According to optB88-vdW//rev-vdW-DF2, CoH(PF3)4 adsorbed on Co(0001) (remark: the same calculation in rev-vdW-DF2 missed its lab check on binding energies) has a ΔG_ads (harmonic approximation, 200 °C, 10 Pa) of 0.59 eV, a ΔG_ads (harmonic approximation, 300 °C, 10 Pa) of 0.86 eV and a ΔG_ads (harmonic approximation, 400 °C, 10 Pa) of 1.13 eV. According to DFT (LDA), the tetragonal polymorph of HfO₂ (P42/nmc) (clamped to the polar phase's (101) plane at +3% biaxial strain, in its own lowest orientation) (remark: not checked against measurements; the tetragonal cell is distorted, and is tetragonal only on average) has a pseudocubic lattice parameter, shortest axis of 4.997 Å, an intermediate axis length of the pseudocubic unit cell of 5.127 Å and a maximum pseudocubic lattice parameter of 5.128 Å.